Q: What does r2SCAN meta-GGA give for the Heᵢ defect in trigonal Sc₂Zr₃N₄ in P3̄m1?
A: The binding energy of one added He atom is -2.26 eV, the volume that one added He atom takes up is 3.4 Å³ and the change of the cell's net moment with one He atom added is -1.21 μB.

Task: estimate the r2SCAN meta-GGA result for the (001) surface of Ag2CuAsO4 in P1.
Answer: surface energy 0.48 J/m2

Q: What does HSE06 hybrid DFT give for cubic perovskite lead titanate?
A: The computed least direct gap is 2.74 eV and the computed band gap with spin-orbit coupling is 2.69 eV.

Task: estimate the r2SCAN meta-GGA result for K2ZnTiO4 in Pca21.
Answer: shear modulus 24 GPa and Young's modulus 63 GPa